Formula & Case & Theory & Remark & Result \\
\hline
O2 adsorbed on Ru(10-15) precovered with 8.9 O per nm² & 1.35 nm² cell & optB88-vdW//rev-vdW-DF2 & the same calculation in rev-vdW-DF2 missed its lab check on clean surfaces; the layer rearranges into a higher form than its reference, and a lower one may exist; the search may have missed a lower arrangement of the layer & adsorption energy, with more negative values meaning stronger binding -1.72 eV \\
Mo(CO)6 adsorbed on amorphous SiO2 with 4.1 OH per nm² & coverage 0.69 per nm², intact & RPA+rSE@PBEsol//r2SCAN+rVV10 & not checked against measurements; one small patch, and a learned potential made the glass; the surface is metastable, as it has a lower form & E$_{ad}$ (negative values indicate attraction to the surface) -0.73 eV \\
SiH2(NEt2)2 adsorbed on amorphous Al2O3 with 7.2 OH per nm² & associative (non-dissociative) adsorption at 0.45 nm⁻² & ωB97M-V//r2SCAN+rVV10 & not checked against measurements; one small patch, and a learned potential made the glass; the surface is metastable, as it has a lower form & E$_{ad}$ (negative values indicate attraction to the surface) -1.48 eV \\
NH$_3$ on chlorinated m-HfO$_2$($\bar{1}$11) with 2.3 on-top and 6.9 bridge-bonded Cl per nm² & associative (non-dissociative) adsorption at 0.76 nm⁻² & RPA@PBEsol//r2SCAN+rVV10 & not checked against measurements & E$_{ad}$ (negative values indicate attraction to the surface) -0.63 eV \\